DFT results

Crystal  Symmetry  System  Theory  Remark  Surface energy γ [J/m2]
Tl<sub>2</sub>MnGeCl<sub>6</sub>(10-10) surface  R-3  8.3 Å film  PET-OMat-S (machine-learned potential)  not the ground state  0.02